Computed values

[transition-state theory on ωB97M-V//PBE0-D3(BJ)] gas-phase reaction Rh(C5Me5)(CO)2 + NH3 → Rh(NH2)(CO)2 + C5Me5H (remark: not checked against measurements; the saddle lies below the separated products; the barrier from the reactants' complex may be much higher): log10 of the rate per molecule in s⁻¹ at a co-reactant partial pressure of 100 Pa and 200 °C = -14.7, log10 of the rate per molecule in s⁻¹ at a co-reactant partial pressure of 100 Pa and 300 °C = -11.8, log10 of the rate per molecule in s⁻¹ at a co-reactant partial pressure of 100 Pa and 400 °C = -9.8
[transition-state theory on r²SCAN-D4//PBE0-D3(BJ)] gas-phase reaction Mo(NtBu)2(StBu)2 + NH3 → Mo(NtBu)2(NH2)(StBu) + tBuSH (remark: not checked against measurements; the barrier from the reactants' complex may be much higher): log10 of the rate per molecule in s⁻¹ at a co-reactant partial pressure of 100 Pa and 200 °C = -7.6, log10 of the rate per molecule in s⁻¹ at a co-reactant partial pressure of 100 Pa and 300 °C = -5.8, log10 of the rate per molecule in s⁻¹ at a co-reactant partial pressure of 100 Pa and 400 °C = -4.6
[transition-state theory on ωB97M(2)//PBE0-D3(BJ)] gas-phase reaction Sb(OMe)3 + NH3 → Sb(NH2)(OMe)2 + MeOH (remark: not checked against measurements; the barrier from the reactants' complex may be much higher): log10 of the rate per molecule in s⁻¹ at a co-reactant partial pressure of 100 Pa and 200 °C = -4.6, log10 of the rate per molecule in s⁻¹ at a co-reactant partial pressure of 100 Pa and 300 °C = -3.4, log10 of the rate per molecule in s⁻¹ at a co-reactant partial pressure of 100 Pa and 400 °C = -2.6
[transition-state theory on PBE0-D3(BJ)] gas-phase reaction Sn(hmds)2 + H2O → Sn(hmds)(OH) + SiMe3(NHSiMe3), hmds: bis(trimethylsilyl)amido (remark: not checked against measurements; the reactants first form a complex; the barrier from the reactants' complex may be much higher): log10 of the rate per molecule in s⁻¹ at a co-reactant partial pressure of 100 Pa and 200 °C = 3.6, log10 of the rate per molecule in s⁻¹ at a co-reactant partial pressure of 100 Pa and 300 °C = 3.3, log10 of the rate per molecule in s⁻¹ at a co-reactant partial pressure of 100 Pa and 400 °C = 3.0
[transition-state theory on r²SCAN-D4//PBE0-D3(BJ)] gas-phase reaction Rh(C5Me5)(chd) + NH3 → Rh(NH2)(chd) + C5Me5H, chd: 1,3-cyclohexadiene (remark: not checked against measurements; the saddle lies below the separated products; the barrier from the reactants' complex may be much higher): log10 of the rate per molecule in s⁻¹ at a co-reactant partial pressure of 100 Pa and 200 °C = -15.9, log10 of the rate per molecule in s⁻¹ at a co-reactant partial pressure of 100 Pa and 300 °C = -12.8, log10 of the rate per molecule in s⁻¹ at a co-reactant partial pressure of 100 Pa and 400 °C = -10.6
[transition-state theory on ωB97M-V//PBE0-D3(BJ)] gas-phase reaction MoCl4(PMe3)2 + H2 → MoHCl3(PMe3)2 + HCl (remark: not checked against measurements; oxidative addition wasn't searched): log10 of the rate per molecule in s⁻¹ at a co-reactant partial pressure of 100 Pa and 200 °C = -7.4, log10 of the rate per molecule in s⁻¹ at a co-reactant partial pressure of 100 Pa and 300 °C = -5.4, log10 of the rate per molecule in s⁻¹ at a co-reactant partial pressure of 100 Pa and 400 °C = -4.1
[transition-state theory on PBE0-D3(BJ)] gas-phase reaction Rh(EtCp)(chd) + NH3 → Rh(NH2)(chd) + EtCpH, chd: 1,3-cyclohexadiene (remark: not checked against measurements; the saddle lies below the separated products; the barrier from the reactants' complex may be much higher): log10 of the rate per molecule in s⁻¹ at a co-reactant partial pressure of 100 Pa and 200 °C = -15.3, log10 of the rate per molecule in s⁻¹ at a co-reactant partial pressure of 100 Pa and 300 °C = -12.3, log10 of the rate per molecule in s⁻¹ at a co-reactant partial pressure of 100 Pa and 400 °C = -10.1
[transition-state theory on PBE0-D3(BJ)] the gas-phase reaction HfCp2Me2 + H2O → HfCpMe2(OH) + CpH (remark: not checked against measurements; the barrier from the reactants' complex may be much higher): log10 of the rate per molecule in s⁻¹ at a co-reactant partial pressure of 100 Pa and 200 °C = -6.5, log10 of the rate per molecule in s⁻¹ at a co-reactant partial pressure of 100 Pa and 300 °C = -4.9, log10 of the rate per molecule in s⁻¹ at a co-reactant partial pressure of 100 Pa and 400 °C = -3.7
[transition-state theory on ωB97M-V//PBE0-D3(BJ)] gas-phase reaction La(iPrCp)3 + H2O → La(iPrCp)2(OH) + iPrCpH (remark: not checked against measurements; the saddle lies below the separated products; the barrier from the reactants' complex may be much higher): log10 of the rate per molecule in s⁻¹ at a co-reactant partial pressure of 100 Pa and 200 °C = -1.7, log10 of the rate per molecule in s⁻¹ at a co-reactant partial pressure of 100 Pa and 300 °C = -1.0, log10 of the rate per molecule in s⁻¹ at a co-reactant partial pressure of 100 Pa and 400 °C = -0.4
[transition-state theory on r²SCAN-D4//PBE0-D3(BJ)] gas-phase reaction CrO2Cl2 + NH3 → CrO2Cl(NH2) + HCl (remark: not checked against measurements; the barrier from the reactants' complex may be much higher): log10 of the rate per molecule in s⁻¹ at a co-reactant partial pressure of 100 Pa and 200 °C = -4.3, log10 of the rate per molecule in s⁻¹ at a co-reactant partial pressure of 100 Pa and 300 °C = -3.0, log10 of the rate per molecule in s⁻¹ at a co-reactant partial pressure of 100 Pa and 400 °C = -2.1
[transition-state theory on r²SCAN-D4//PBE0-D3(BJ)] gas-phase reaction SiBr4 + HF → SiFBr3 + HBr (remark: not checked against measurements; the barrier from the reactants' complex may be much higher): log10 of the rate per molecule in s⁻¹ at a co-reactant partial pressure of 100 Pa and 200 °C = -8.8, log10 of the rate per molecule in s⁻¹ at a co-reactant partial pressure of 100 Pa and 300 °C = -6.6, log10 of the rate per molecule in s⁻¹ at a co-reactant partial pressure of 100 Pa and 400 °C = -5.1
[transition-state theory on CCSD(T)//PBE0-D3(BJ)] gas-phase reaction SiH2(NMe2)2 + H2O → SiH(NMe2)2(OH) + H2 (remark: not checked against measurements; the barrier from the reactants' complex may be much higher): log10 of the rate per molecule in s⁻¹ at a co-reactant partial pressure of 100 Pa and 200 °C = -12.1, log10 of the rate per molecule in s⁻¹ at a co-reactant partial pressure of 100 Pa and 300 °C = -9.7, log10 of the rate per molecule in s⁻¹ at a co-reactant partial pressure of 100 Pa and 400 °C = -7.9
[transition-state theory on ωB97M(2)//PBE0-D3(BJ)] the gas-phase reaction Te(OiPr)2 + NH3 → Te(NH2)(OiPr) + iPrOH (remark: not checked against measurements; the barrier from the reactants' complex may be much higher): log10 of the rate per molecule in s⁻¹ at a co-reactant partial pressure of 100 Pa and 200 °C = -7.5, log10 of the rate per molecule in s⁻¹ at a co-reactant partial pressure of 100 Pa and 300 °C = -5.8, log10 of the rate per molecule in s⁻¹ at a co-reactant partial pressure of 100 Pa and 400 °C = -4.6
[transition-state theory on CCSD(T)//PBE0-D3(BJ)] gas-phase reaction ZnH2 + H2S → ZnH(SH) + H2 (remark: not checked against measurements; the barrier from the reactants' complex may be much higher): log10 of the rate per molecule in s⁻¹ at a co-reactant partial pressure of 100 Pa and 200 °C = -2.7, log10 of the rate per molecule in s⁻¹ at a co-reactant partial pressure of 100 Pa and 300 °C = -1.4, log10 of the rate per molecule in s⁻¹ at a co-reactant partial pressure of 100 Pa and 400 °C = -0.5
[transition-state theory on PBE0-D3(BJ)] gas-phase reaction YCp3 + NH3 → YCp2(NH2) + CpH (remark: not checked against measurements; the saddle lies below the separated products; the barrier from the reactants' complex may be much higher): log10 of the rate per molecule in s⁻¹ at a co-reactant partial pressure of 100 Pa and 200 °C = -3.2, log10 of the rate per molecule in s⁻¹ at a co-reactant partial pressure of 100 Pa and 300 °C = -2.1, log10 of the rate per molecule in s⁻¹ at a co-reactant partial pressure of 100 Pa and 400 °C = -1.3
[transition-state theory on ωB97M-V//PBE0-D3(BJ)] gas-phase reaction MoOCl4 + HF → MoOFCl3 + HCl (remark: not checked against measurements; the barrier from the reactants' complex may be much higher): log10 of the rate per molecule in s⁻¹ at a co-reactant partial pressure of 100 Pa and 200 °C = -0.1, log10 of the rate per molecule in s⁻¹ at a co-reactant partial pressure of 100 Pa and 300 °C = 0.5, log10 of the rate per molecule in s⁻¹ at a co-reactant partial pressure of 100 Pa and 400 °C = 0.8
[transition-state theory on r²SCAN-D4//PBE0-D3(BJ)] gas-phase reaction Zr(OtBu)4 + HF → ZrF(OtBu)3 + tBuOH (remark: not checked against measurements; the saddle lies below the separated products; the reactants first form a complex; the barrier from the reactants' complex may be much higher): log10 of the rate per molecule in s⁻¹ at a co-reactant partial pressure of 100 Pa and 200 °C = 6.8, log10 of the rate per molecule in s⁻¹ at a co-reactant partial pressure of 100 Pa and 300 °C = 5.7, log10 of the rate per molecule in s⁻¹ at a co-reactant partial pressure of 100 Pa and 400 °C = 4.9
[transition-state theory on CCSD(T)//PBE0-D3(BJ)] the gas-phase reaction Si3H8 + NH3 → SiH2(SiH3)(NH2) + SiH4 (remark: not checked against measurements; the barrier from the reactants' complex may be much higher): log10 of the rate per molecule in s⁻¹ at a co-reactant partial pressure of 100 Pa and 200 °C = -15.2, log10 of the rate per molecule in s⁻¹ at a co-reactant partial pressure of 100 Pa and 300 °C = -12.1, log10 of the rate per molecule in s⁻¹ at a co-reactant partial pressure of 100 Pa and 400 °C = -9.8
[transition-state theory on r²SCAN-D4//PBE0-D3(BJ)] gas-phase reaction SiH3Me + HF → SiH3F + CH4 (remark: not checked against measurements; the barrier from the reactants' complex may be much higher): log10 of the rate per molecule in s⁻¹ at a co-reactant partial pressure of 100 Pa and 200 °C = -11.4, log10 of the rate per molecule in s⁻¹ at a co-reactant partial pressure of 100 Pa and 300 °C = -8.9, log10 of the rate per molecule in s⁻¹ at a co-reactant partial pressure of 100 Pa and 400 °C = -7.1
[transition-state theory on CCSD(T)//ωB97M-V] the gas-phase reaction AlMeCl2 + H2O → AlMeCl(OH) + HCl (remark: not checked against measurements; the saddle lies below the separated products; the reactants first form a complex; the barrier from the reactants' complex may be much higher): log10 of the rate per molecule in s⁻¹ at a co-reactant partial pressure of 100 Pa and 200 °C = 3.0, log10 of the rate per molecule in s⁻¹ at a co-reactant partial pressure of 100 Pa and 300 °C = 2.9, log10 of the rate per molecule in s⁻¹ at a co-reactant partial pressure of 100 Pa and 400 °C = 2.9
[transition-state theory on r²SCAN-D4//PBE0-D3(BJ)] gas-phase reaction Ni(acac)2 + H2 → NiH(acac) + Hacac, acac: acetylacetonato (remark: not checked against measurements; the saddle lies below the separated products; a ground state's spin is unsure; the program warned about an electronic state; the products need a change of spin; oxidative addition wasn't searched): log10 of the rate per molecule in s⁻¹ at a co-reactant partial pressure of 100 Pa and 200 °C = -8.4, log10 of the rate per molecule in s⁻¹ at a co-reactant partial pressure of 100 Pa and 300 °C = -6.1, log10 of the rate per molecule in s⁻¹ at a co-reactant partial pressure of 100 Pa and 400 °C = -4.5
[transition-state theory on PBE0-D3(BJ)] gas-phase reaction Zr(MeCp)2Me(OMe) + H2O → Zr(MeCp)Me(OH)(OMe) + MeCpH (remark: not checked against measurements; the barrier from the reactants' complex may be much higher): log10 of the rate per molecule in s⁻¹ at a co-reactant partial pressure of 100 Pa and 200 °C = -6.5, log10 of the rate per molecule in s⁻¹ at a co-reactant partial pressure of 100 Pa and 300 °C = -4.9, log10 of the rate per molecule in s⁻¹ at a co-reactant partial pressure of 100 Pa and 400 °C = -3.8
[transition-state theory on PBE0-D3(BJ)] gas-phase reaction W(NMe2)6 + H2O → W(NMe2)5(OH) + HNMe2 (remark: not checked against measurements; the barrier from the reactants' complex may be much higher): log10 of the rate per molecule in s⁻¹ at a co-reactant partial pressure of 100 Pa and 200 °C = -20.1, log10 of the rate per molecule in s⁻¹ at a co-reactant partial pressure of 100 Pa and 300 °C = -16.2, log10 of the rate per molecule in s⁻¹ at a co-reactant partial pressure of 100 Pa and 400 °C = -13.5
[transition-state theory on r²SCAN-D4//PBE0-D3(BJ)] gas-phase reaction SiH2Cl2 + NH3 → SiHCl2(NH2) + H2 (remark: not checked against measurements; the barrier from the reactants' complex may be much higher): log10 of the rate per molecule in s⁻¹ at a co-reactant partial pressure of 100 Pa and 200 °C = -11.5, log10 of the rate per molecule in s⁻¹ at a co-reactant partial pressure of 100 Pa and 300 °C = -9.0, log10 of the rate per molecule in s⁻¹ at a co-reactant partial pressure of 100 Pa and 400 °C = -7.2
[transition-state theory on ωB97M-V//PBE0-D3(BJ)] the gas-phase reaction TeEt2 + NH3 → TeEt(NH2) + C2H6 (remark: not checked against measurements; the barrier from the reactants' complex may be much higher): log10 of the rate per molecule in s⁻¹ at a co-reactant partial pressure of 100 Pa and 200 °C = -29.4, log10 of the rate per molecule in s⁻¹ at a co-reactant partial pressure of 100 Pa and 300 °C = -23.7, log10 of the rate per molecule in s⁻¹ at a co-reactant partial pressure of 100 Pa and 400 °C = -19.7
[transition-state theory on ωB97M-V//PBE0-D3(BJ)] gas-phase reaction Ir(iPr-amd)(chd) + H2 → IrH(chd) + HiPr-amd, chd: 1,3-cyclohexadiene, iPr-amd: N,N'-diisopropylacetamidinato (remark: not checked against measurements; the saddle lies below the separated products; oxidative addition wasn't searched): log10 of the rate per molecule in s⁻¹ at a co-reactant partial pressure of 100 Pa and 200 °C = -5.9, log10 of the rate per molecule in s⁻¹ at a co-reactant partial pressure of 100 Pa and 300 °C = -3.0, log10 of the rate per molecule in s⁻¹ at a co-reactant partial pressure of 100 Pa and 400 °C = -1.0
[transition-state theory on PBE0-D3(BJ)] gas-phase reaction Ir(allyl)(C2H4)2 + NH3 → Ir(NH2)(C2H4)2 + propene (remark: not checked against measurements; the saddle lies below the separated products; the barrier from the reactants' complex may be much higher): log10 of the rate per molecule in s⁻¹ at a co-reactant partial pressure of 100 Pa and 200 °C = -10.4, log10 of the rate per molecule in s⁻¹ at a co-reactant partial pressure of 100 Pa and 300 °C = -8.3, log10 of the rate per molecule in s⁻¹ at a co-reactant partial pressure of 100 Pa and 400 °C = -6.8
[transition-state theory on ωB97M-V] gas-phase reaction Cu(iPr-amd)2 + H2O → Cu(OH)(iPr-amd) + HiPr-amd, iPr-amd: N,N'-diisopropylacetamidinato (remark: not checked against measurements; the saddle lies below the separated products; the reactants first form a complex; the barrier from the reactants' complex may be much higher): log10 of the rate per molecule in s⁻¹ at a co-reactant partial pressure of 100 Pa and 200 °C = 5.1, log10 of the rate per molecule in s⁻¹ at a co-reactant partial pressure of 100 Pa and 300 °C = 4.5, log10 of the rate per molecule in s⁻¹ at a co-reactant partial pressure of 100 Pa and 400 °C = 4.1
[transition-state theory on r²SCAN-D4//PBE0-D3(BJ)] gas-phase reaction Y(EtCp)3 + H2O → Y(EtCp)2(OH) + EtCpH (remark: not checked against measurements; the saddle lies below the separated products; the barrier from the reactants' complex may be much higher): log10 of the rate per molecule in s⁻¹ at a co-reactant partial pressure of 100 Pa and 200 °C = 3.3, log10 of the rate per molecule in s⁻¹ at a co-reactant partial pressure of 100 Pa and 300 °C = 3.1, log10 of the rate per molecule in s⁻¹ at a co-reactant partial pressure of 100 Pa and 400 °C = 2.9
[transition-state theory on ωB97M(2)//PBE0-D3(BJ)] gas-phase reaction SiH2Br2 + HF → SiH2FBr + HBr (remark: not checked against measurements; the barrier from the reactants' complex may be much higher): log10 of the rate per molecule in s⁻¹ at a co-reactant partial pressure of 100 Pa and 200 °C = -8.5, log10 of the rate per molecule in s⁻¹ at a co-reactant partial pressure of 100 Pa and 300 °C = -6.5, log10 of the rate per molecule in s⁻¹ at a co-reactant partial pressure of 100 Pa and 400 °C = -5.0
[transition-state theory on ωB97M(2)//PBE0-D3(BJ)] gas-phase reaction Si3H8 + NH3 → SiH(SiH3)2(NH2) + H2 (remark: not checked against measurements; the barrier from the reactants' complex may be much higher): log10 of the rate per molecule in s⁻¹ at a co-reactant partial pressure of 100 Pa and 200 °C = -15.7, log10 of the rate per molecule in s⁻¹ at a co-reactant partial pressure of 100 Pa and 300 °C = -12.6, log10 of the rate per molecule in s⁻¹ at a co-reactant partial pressure of 100 Pa and 400 °C = -10.3
[transition-state theory on ωB97M(2)//PBE0-D3(BJ)] the gas-phase reaction HfCp2Cl2 + H2O → HfCpCl2(OH) + CpH (remark: not checked against measurements; the barrier from the reactants' complex may be much higher): log10 of the rate per molecule in s⁻¹ at a co-reactant partial pressure of 100 Pa and 200 °C = -8.1, log10 of the rate per molecule in s⁻¹ at a co-reactant partial pressure of 100 Pa and 300 °C = -6.2, log10 of the rate per molecule in s⁻¹ at a co-reactant partial pressure of 100 Pa and 400 °C = -4.9